Computed values

## 3C-silicon carbide [F-43m], B at the C position (B_C), 3C polytype, charge +1, spin 1, about C3v symmetry, nucleus: C with 4 Si at 1.87 to 1.89 Å, 3.08 Å from the atom with the most spin, mean of 3 alike
DFT-HSE06 results
remark: the ground state is unsure
principal ¹³C hyperfine coupling constant of smallest magnitude: -0.27 MHz
intermediate-magnitude principal value of the ¹³C hyperfine tensor: -0.42 MHz
largest-magnitude principal component of the carbon-13 HFC tensor: 4.56 MHz
core spin-polarisation contribution to the ¹³C Fermi contact term: -1.81 MHz